First-principles data

Within PBE, monoclinic ordered Ga₀.₂₅Sc₀.₅Al₀.₂₅N in #6 is found to have a density of 3.953 g/cm³, a mean distance to the nearest neighbour of 1.970 Å, a lattice constant a of 5.128 Å, a lattice constant b of 3.355 Å, a lattice constant c of 5.925 Å and a β of the conventional cell of 90.03 °.

Within r²SCAN, Zn5S3Se2 in Cm is found to have a calculated band gap of 2.24 eV.

corundum-type lutetium sesquisulfide was studied in r²SCAN, where its static dielectric constant equals 14.9.

A neutral In-site vacancy in tetragonal ordered Al₀.₇₅In₀.₂₅ in #139 (36-atom simulation cell, In-rich chemical potentials) was studied in PBE, where its formation energy equals 0.26 eV.

Within PBE, SnSiGe2O8 in P-1 is found to have a volume of 10.0 Å³/atom.

cubic Mn₄Co₃NiAl₄Si₄ in #215 was studied in PBEsol (remark: doubtful: it includes the strain energy of another functional's geometry), where its formation energy equals -0.50 eV/atom.

Li3Ag3Sn2 in Pmm2 was studied in PBE, where its density of states within about 0.4 eV of the Fermi level equals 0.272 states/eV per atom.

Within WC, the Cu3Au-type AuAg₃(111) surface (7.2 Å thick film) (remark: doubtful) is found to have a density of states within about 0.2 eV of the Fermi level of 0.494 states/eV per atom.

Within PBEsol, the tetragonal ordered Sn₀.₅Si₀.₅O₂(100) surface in #113 (8.9 Å thick film) is found to have an ionization potential of 7.61 eV.

Within r²SCAN, the orthorhombic CaAg(001) surface in #63 (4.6 Å thick film) is found to have a surface energy of 0.72 J/m2.

The (0001) surface of β-Si3N4 in P63/m (7.3 Å film) was studied in PBE+D3(BJ), where its electron affinity equals 3.90 eV. Experiment gives Si3N4 (amorphous) an electron affinity of 2 eV.

the tetragonal LaRu₂Si₂(101) surface in #139 (11.7 Å thick film) was studied in SevenNet-l3i5 (machine-learned potential), where its surface energy equals 1.91 J/m2.

Within PBEsol, tetragonal Zn₂BVAs₄ in #82 is found to have a lattice constant a of 5.352 Å and a lattice constant c of 10.86 Å.

Within HSE06@PBE, a (112̄0) slab of ordered Mg₀.₂Zn₀.₈S (film thickness ~8 Å, plane indexed on the ordered lattice, Te replacing the outermost S atoms) is found to have an ionization potential of 6.17 eV.

the tetragonal CoNi₂Si₆(100) surface in #139 (3.8 Å thick film) was studied in PBE, where its density of states within about 0.2 eV of the Fermi level equals 0.442 states/eV per atom.

Within r²SCAN, Ga substituting for Al (next to 9 Al and 3 Mo) in rhombohedral NbMoAl₁₀ in #148 (1/40 substitution) is found to have a substitution energy of 0.33 eV.

monoclinic TlInP₂S₇ in #5 was studied in PBE, where its bulk modulus equals 13 GPa.

Within PET-OMAD-S (machine-learned potential), rhombohedral CuInSSe in #160 is found to have an elastic constant C44 of 9.42 GPa, a Poisson's ratio (Hill average) of 0.358, a longitudinal speed of sound in a polycrystal of 3.894 km/s, a transverse speed of sound in a polycrystal of 1.829 km/s and an elastic Debye temperature of 218.5 K.

Within PBE, monoclinic GeSnSiN₄ in #6 (remark: doubtful: it includes the strain energy of another functional's geometry) is found to have a formation energy of -0.19 eV/atom.

trigonal Sn₃Si₅Ge₄ in #157 was studied in PBEsol, where its formation energy equals 0.12 eV/atom.

Within MS2, the monoclinic ordered Si₁.₅Ge₀.₅C(010) surface in #9 (15.2 Å thick film) is found to have a work function of 4.96 eV.

Within PET-OMAD-S (machine-learned potential), the (11-20) surface of LuScSbBi in R3m (6.4 Å film) is found to have a surface energy of 0.98 J/m2.

The (010) surface of MnP-type PtGe in Pnma (3.7 Å film) was studied in PBE, where its work function equals 4.89 eV.

Within r²SCAN, the (010) surface of orthorhombic lithium metatitanate (Li₂TiO₃) in #71 (7.9 Å thick film) is found to have an ionization potential of 6.30 eV.

Within LDA (VWN), the orthorhombic CoFe(100) surface in #65 (6.9 Å thick film) (remark: doubtful: it includes the strain energy of another functional's geometry) is found to have a surface energy of 3.16 J/m2.

orthorhombic ordered Zr₀.₅Ti₀.₅Si in #31 was studied in PET-MAD-S 1.6 (machine-learned potential), where its shear modulus (Hill average) equals 90.73 GPa and its Young's modulus (Hill average) equals 221.4 GPa.

Within PBEsol, monoclinic Ga₆P₅N in #8 is found to have a bulk modulus of 85 GPa.

Within r2SCAN+D3(BJ), As substituting for Se in Se in P3121 (1 in 27) (remark: doubtful: it includes the strain energy of another functional's geometry) is found to have a substitution energy of 0.49 eV.

Within revPBE, the orthorhombic B₃NP₂(100) surface in #44 (9.0 Å thick film) is found to have an electron affinity of 4.48 eV.

tetragonal MnFeCo₂ in #99 was studied in PBEsol (remark: doubtful), where its longitudinal speed of sound in a polycrystal equals 6.096 km/s, its transverse speed of sound in a polycrystal equals 3.745 km/s and its elastic Debye temperature equals 566.6 K.

Within MACE-MPA-0 (machine-learned potential), orthorhombic ZrWSi in #46 (remark: without LO-TO splitting) is found to have a highest zone-center phonon of 267 cm-1.

Within PBEsol, a neutral Bi interstitial in rhombohedral LaSc₂BiO₆ in #146 (supercell size: 30 atoms) is found to have a largest shift of a host atom of 2.158 Å.